Calculated properties

Zr3V5N4 [#25]
functional: PBE
incompressibility: 212 GPa

Rh2CuZn4Sn [#160]
functional: r2SCAN
incompressibility: 149 GPa

Eu3B2N4 [#71]
functional: r2SCAN
incompressibility: 70 GPa

YNiGa [#189]
functional: r2SCAN
incompressibility: 102 GPa